DFT results

Q: What does DFT-LDA give for monoclinic H6InGaN2F6 [No. 8] ((001) biaxial strain, ε = +2%)?
A: The mean electron effective mass is 0.56 m_e.

Q: What does DFT (r2SCAN) give for BeSiSb2 [Aem2]?
A: The mean electron effective mass is 0.25 m_e.

Q: What does rev-vdW-DF2 give for triclinic C2H7N3O2 [No. 2] (1 GPa)?
A: The mean electron effective mass is 3.28 m_e.

Task: estimate the DFT-LDA result for orthorhombic PbSrPCl [No. 25] (remark: doubtful).
Answer: mean electron effective mass 0.73 m_e

Q: What does optB88-vdW give for triclinic C5H4N2O3Se2 [No. 2]?
A: The mean electron effective mass is 2.91 m_e.

Q: What does TASK give for KMg4As3 [R-3m]?
A: The mean electron effective mass is 0.37 m_e.

Task: estimate the DFT (PBEsol) result for Li5NI2 [Immm] (on the lattice of Li5NBr2).
Answer: mean electron effective mass 0.38 m_e

Task: estimate the DFT (r2SCAN) result for Sr3Sc2O6 [I4/mmm] (+2.25% shear strain between [100] and [001]).
Answer: mean electron effective mass 1.31 m_e

Q: What does HLE16 give for trigonal Ni2CdBr6 [No. 162] (remark: doubtful)?
A: The mean electron effective mass is 2.24 m_e.

Q: What does DFT (PBEsol) give for trigonal Pb2KRbSb2 [No. 156]?
A: The mean electron effective mass is 0.22 m_e.

Q: What does r²SCAN+D3(BJ) give for rhombohedral GaAl3Ge4Se4 [No. 166]?
A: The mean electron effective mass is 0.40 m_e.

Task: estimate the HLE17 result for ilmenite TiNiO3 [No. 148] (8 GPa) (remark: doubtful).
Answer: mean electron effective mass 2.78 m_e

Task: estimate the DFT (PBEsol) result for cubic Hg3BeS4 [No. 215] ((001) biaxial strain, ε = +1.2%).
Answer: mean electron effective mass 0.08 m_e

Task: estimate the TM result for trigonal NbZrLaO6 [No. 163] (remark: doubtful).
Answer: mean electron effective mass 2.98 m_e

Task: estimate the r²SCAN+D3(BJ)-ATM result for C5H4N2S2 [P21/m].
Answer: mean electron effective mass 1.46 m_e

Task: estimate the GLLB-SC result for trigonal CdBe4Te5 [No. 156].
Answer: mean electron effective mass 0.64 m_e

Task: estimate the DFT (r2SCAN) result for trigonal ordered Si0.5Sn0.5 [No. 156] ((0001) biaxial strain, ε = -2.25%).
Answer: mean electron effective mass 0.28 m_e

Task: estimate the r²SCAN+D3(BJ) result for C4H5F2NO2 [P21/c] (at 4.5 GPa).
Answer: mean electron effective mass 2.75 m_e

Q: What does DFT-LDA give for cubic CSe2 [No. 205] (6 GPa)?
A: The mean electron effective mass is 1.42 m_e.

Task: estimate the r²SCAN+D3(BJ) result for triclinic C10H16N2O2 [No. 2] (1 GPa) (remark: doubtful).
Answer: mean electron effective mass 2.03 m_e

Task: estimate the DFT (r2SCAN) result for monoclinic Zn2CaCs2S4 [No. 12] (uniaxial strain ε = -1% along [010]).
Answer: mean electron effective mass 0.31 m_e

Task: estimate the DFT (r2SCAN) result for cubic TiNi2O4 [No. 227].
Answer: mean electron effective mass 2.19 m_e

Q: What does DFT (PBEsol) give for orthorhombic ZnMg3CsPAs2 [No. 25]?
A: The mean electron effective mass is 0.27 m_e.

Q: What does DFT (PBEsol) give for RbCl2 [I4/mmm] (+3% biaxial strain in the (110) plane)?
A: The mean electron effective mass is 1.26 m_e.

Q: What does DFT-LDA give for monoclinic CsSbF4 [No. 5] (remark: doubtful: it relaxed to a cell whose proportions differ from the given one's by over 8%)?
A: The mean electron effective mass is 1.74 m_e.

Task: estimate the DFT (PBEsol) result for BaRhO6Cl [P312] (remark: doubtful: two programs disagree under PBEsol).
Answer: mean electron effective mass 2.16 m_e

Q: What does hybrid DFT (HSE06) give for CdP2 [Pna21] (-1% biaxial strain in the (100) plane)?
A: The mean electron effective mass is 0.48 m_e.

Q: What does DFT (r2SCAN) give for tetragonal Li2GeBr4 [No. 139]?
A: The mean electron effective mass is 0.18 m_e.

Task: estimate the TPSS result for trigonal Mo2HfSe8 [No. 164] (remark: doubtful).
Answer: mean electron effective mass 0.79 m_e

Q: What does DFT (PBEsol) give for monoclinic Pb4Na2Rb2SbAs3 [No. 8] ((001) biaxial strain, ε = +1%) (remark: doubtful: the gap is so narrow that the bands may be inverted)?
A: The mean electron effective mass is 0.25 m_e.

Task: estimate the BEEF-vdW result for orthorhombic ordered Ba0.25Ca0.75S [No. 65] (remark: doubtful).
Answer: mean electron effective mass 0.48 m_e

Task: estimate the rVV10 result for triclinic C6Cl4F8N2O6 [No. 2].
Answer: mean electron effective mass 3.23 m_e